{"formula": "H-Si(110) surface with each top Si atom singly terminated", "case": "etch step (*Si)(*SiH)2Si• + CCl4(g) → (*Si)(*SiH)2SiCl + CCl3(g) (the dangling bond taking Cl from CCl4), computational cell spanning 1.25 nm² in the surface plane", "xc": "r²SCAN+rVV10", "equilibrium length of the product's new Si-Cl bond [angstrom]": 2.09}